According to HSEsol, a (001) film of LiTiO2 (about 8 Å thick) (remark: doubtful: this k-mesh is coarse for a metal) has a work function φ of 2.21 eV.